formula  symmetry  case  functional  surface energy [J/m²]
Ca2K2Ge2O7  P-31m  (10-11) face  r²SCAN  0.88